Q: What does r2SCAN give for CaLaAg4 (Imm2, #44)?
A: The states at the Fermi level is 0.57 per eV per atom.